{"formula": "ZnMnSi2O6", "sg": "C2/c", "case": "(110) surface plane, O termination above Mn, from the bulk band edges", "xc": "HSE06", "electron affinity [eV]": 3.1}
{"formula": "CuCdAlS3", "sg": "Cm", "case": "(010) surface plane, CuCdAlS3 termination above CuCdAlS3, from the bulk band edges", "xc": "HSE06", "ionization potential [eV]": 5.8}
{"formula": "RuIr3O8", "sg": "Immm", "case": "paired Ir-on-Ru and Ru-on-Ir antisites, charge: 0", "xc": "r²SCAN", "energy to exchange two nearby atoms [eV]": 0.00}
{"formula": "Ti4C3O", "sg": "R-3m", "case": "(01-18) surface plane, Ti4C3O termination above Ti4C3O", "xc": "r²SCAN", "tensile surface stress averaged over directions [N/m]": 3.6}